MgCdSn₂As₄ [I4̄, no. 82] by the study of doping limits (r2SCAN, against HSE06's band edges) → p-type doping limit above the VBM 0.23 eV, n-type dopability limit below the conduction-band minimum (CBM) -0.57 eV
BaAgCuGeS₄ [I4̄, no. 82] by the study of doping limits (r2SCAN, against HSE06's band edges) → p-type doping limit above the VBM -0.24 eV, n-type dopability limit below the conduction-band minimum (CBM) 1.17 eV
Ca₃Cu₂Al₂O₅S₂ [I4/mmm, no. 139] by the study of doping limits (r2SCAN, against HSE06's band edges) → p-type doping limit above the VBM -0.20 eV
BeGeAs2 [I-42d] by the study of doping limits (r2SCAN, against HSE06's band edges) → p-type doping limit above the VBM -0.46 eV, n-type dopability limit below the conduction-band minimum (CBM) 0.14 eV
BaCaTe₂ [R3̄m, no. 166] by the study of doping limits (r2SCAN+rVV10, against HSE06's band edges) → p-type doping limit above the VBM -0.45 eV, n-type dopability limit below the conduction-band minimum (CBM) -1.32 eV
Pt₂AsP₃ [P2₁, no. 4] by the study of doping limits (r2SCAN, against HSE06's band edges) → p-type doping limit above the VBM -0.97 eV, n-type dopability limit below the conduction-band minimum (CBM) -0.76 eV
BeWN₂ [P6₃mc, no. 186] by the study of doping limits (r2SCAN+rVV10, against HSE06's band edges) → p-type doping limit above the VBM -0.98 eV, n-type dopability limit below the conduction-band minimum (CBM) 0.94 eV
gallium monotelluride [P3̄m1, no. 164] by the study of doping limits (r2SCAN+rVV10, against HSE06's band edges) → p-type doping limit above the VBM -1.55 eV, n-type dopability limit below the conduction-band minimum (CBM) -0.09 eV
Sr₃PbO₄ [R3m, no. 160] by the study of doping limits (r2SCAN, against HSE06's band edges) → p-type doping limit above the VBM -0.90 eV, n-type dopability limit below the conduction-band minimum (CBM) 2.00 eV
RbKNb2O6 [P4/mmm] by the study of doping limits (r2SCAN, against HSE06's band edges) → p-type doping limit above the VBM 0.69 eV
LiAgF₄ [C2/c, no. 15] by the study of doping limits (r2SCAN+rVV10, against HSE06's band edges) → p-type doping limit above the VBM 0.43 eV, n-type dopability limit below the conduction-band minimum (CBM) -0.25 eV
In₇AlAs₈ [P2₁3, no. 198] by the study of doping limits (r2SCAN+rVV10, against HSE06's band edges) → p-type doping limit above the VBM -0.43 eV, n-type dopability limit below the conduction-band minimum (CBM) -0.98 eV
cadmium germanium diarsenide [Pna2₁, no. 33] by the study of doping limits (r2SCAN, against HSE06's band edges) → p-type doping limit above the VBM -0.32 eV, n-type dopability limit below the conduction-band minimum (CBM) -0.46 eV
Zn8P2SeS3Br2 [P-4] by the study of doping limits (r2SCAN, against HSE06's band edges) → p-type doping limit above the VBM 1.12 eV, n-type dopability limit below the conduction-band minimum (CBM) 1.10 eV, min(n-type doping limit below CBM, p-type doping limit above VBM) 1.10 eV
4H-carborundum by the study of doping limits (r2SCAN, against HSE06's band edges) → p-type doping limit above the VBM -0.67 eV, n-type dopability limit below the conduction-band minimum (CBM) -1.26 eV, higher of the two doping limits, each measured into the gap from its band edge -0.67 eV
Cd3TeS2 [P3m1] by the study of doping limits (r2SCAN+rVV10, against HSE06's band edges) → p-type doping limit above the VBM -0.60 eV, n-type dopability limit below the conduction-band minimum (CBM) -0.63 eV
Hf₃Sn₇O₂₀ [Cmmm, no. 65] by the study of doping limits (r2SCAN, against HSE06's band edges) → p-type doping limit above the VBM 0.63 eV, n-type dopability limit below the conduction-band minimum (CBM) -1.04 eV
Sr₃P₂O [P4/mbm, no. 127] by the study of doping limits (r2SCAN+rVV10, against HSE06's band edges) → p-type doping limit above the VBM 0.18 eV, n-type dopability limit below the conduction-band minimum (CBM) -0.20 eV
CaB6 [Pm-3m] by the study of doping limits (r2SCAN+rVV10, against HSE06's band edges) → p-type doping limit above the VBM -1.46 eV, n-type dopability limit below the conduction-band minimum (CBM) -2.36 eV
Ca4P2O [I4/mmm] by the study of doping limits (r2SCAN+rVV10, against HSE06's band edges) → p-type doping limit above the VBM -0.10 eV, n-type dopability limit below the conduction-band minimum (CBM) -0.42 eV
ZnGa₂TeS₃ [P1, no. 1] by the study of doping limits (r2SCAN, against HSE06's band edges) → p-type doping limit above the VBM 0.84 eV, n-type dopability limit below the conduction-band minimum (CBM) 0.84 eV, min(n-type doping limit below CBM, p-type doping limit above VBM) 0.84 eV
Cu2InAlO4 [P2/c] by the study of doping limits (r2SCAN, against HSE06's band edges) → p-type doping limit above the VBM -0.52 eV, n-type dopability limit below the conduction-band minimum (CBM) 1.17 eV
CdZnBe₂Te₄ [I4̄, no. 82] by the study of doping limits (r2SCAN, against HSE06's band edges) → p-type doping limit above the VBM -0.57 eV, n-type dopability limit below the conduction-band minimum (CBM) 0.96 eV, higher of the two doping limits, each measured into the gap from its band edge 0.96 eV
KSr₂NF₂ [P3̄m1, no. 164] by the study of doping limits (r2SCAN, against HSE06's band edges) → p-type doping limit above the VBM 0.87 eV, n-type dopability limit below the conduction-band minimum (CBM) 0.71 eV, min(n-type doping limit below CBM, p-type doping limit above VBM) 0.71 eV